First-principles data

- BaVMnP2 [I-4m2]: MGGAC (remark: doubtful) magnetization M 0.39 Bohr magnetons per atom
- SnMoS2Se2 [No. 12]: rVV10 atomic volume 23.5 Å3/atom
- Sc2VAsO8 [No. 82]: HSE06 atomic volume 10.4 Å3/atom
- C5H5FIN [No. 11], at 4.5 GPa: HSE06+D3 (remark: doubtful) directional harmonic mean hole mass ⟨1/m_h*⟩⁻¹ 1.333 m0
- Fe2CuPdTe8 [No. 12]: MACE-MPA-0 (machine-learned potential) lowest zone-center optical phonon frequency (negative if imaginary) 47.74 1/cm
- LuAlB2O6 [No. 148], +2.4% equibiaxial strain in (0001): HSE06 calculated smallest direct gap 7.714 eV, median optical transition energy 13.76 eV, strain energy 13.98 meV per atom, mean in-plane stress σ_∥ (positive = tensile) 9.919 GPa
- ZrMoSnS6 [P3m1]: optPBE-vdW (remark: doubtful: it includes the strain energy of another functional's geometry) enthalpy of formation -0.92 eV per atom
- NbRh [No. 51]: r2SCAN+SOC enthalpy of formation -0.45 eV per atom
- BiAsO4 [No. 141], keeping the BiTaO4 lattice: r²SCAN strong optical absorption onset E_onset at 10 μm⁻¹ 3.666 eV, R at 589 nm 15.05 %, n at 589 nm 2.267, optical constant k at λ = 589 nm 0.000, n at 193 nm 1.863, optical constant k at λ = 193 nm 1.066 [lab value: unstrained BiAsO4 (β, I41/a): refractive index = 2.2 (at 589 nm, only one index listed)]
- YPdSb2 [P4/nmm]: HSE06 atomic volume 23.3 Å3/atom
- InGa3Al4N8 [No. 156], at 12 GPa: HSE06 relative volume variation -5.181 %
- Ta2Nb2VN5 [P-6m2]: r²SCAN density of states N(E) averaged over approximately E_F ± 0.2 eV 0.060 states/eV per atom
- Re3Se2Te4 [No. 187]: r2SCAN+rVV10 magnetization M 0.26 Bohr magnetons per atom
- InZrCu4 [No. 216]: revTPSS atomic volume 14.3 Å3/atom
- Al4NP2Sb [No. 38], +1.5% [010]/[001] shear strain: HSE06 calculated energy band gap 0.00 eV
- Pt3Si [No. 221]: r2SCAN+SOC density of states N(E) averaged over approximately E_F ± 0.2 eV 0.383 states/eV per atom
- GaBiSe [No. 166]: MVS density of states N(E) averaged over approximately E_F ± 0.2 eV 0.374 states/eV per atom
- Cu3Mg [No. 221], keeping the Cu3Ag lattice: r²SCAN VRH Poisson's ratio 0.315, polycrystalline longitudinal sound velocity 5.012 km s⁻¹, shear sound speed (polycrystalline) 2.607 km s⁻¹, Debye temperature from elastic constants 369.6 K
- CuNCO [Cm]: revTPSS (remark: doubtful) directional harmonic mean hole mass ⟨1/m_h*⟩⁻¹ 3.460 m0
- Mg2ZrMoN4 [P2/m]: r²SCAN mean distance d_avg of the 6 nearest atoms from the Mo site 2.158 Å
- YAuOS [No. 67], +2% equibiaxial strain in (001): GW (G0W0 from r2SCAN) calculated smallest direct gap 1.039 eV
- VCo4Al3 [No. 123]: HSE06 density of states N(E) averaged over approximately E_F ± 0.2 eV 0.241 states/eV per atom, spin polarisation near the Fermi level 55.28 %, largest on-site spin moment 1.518 μ_B
- ZnAlSbS [No. 160]: PET-OMat-S (machine-learned potential) (remark: without LO-TO splitting) maximum zone-center phonon frequency (no LO-TO splitting) 401 1/cm
- Ba2CuO2ClBr [No. 107]: AM05 enthalpy of formation -2.12 eV per atom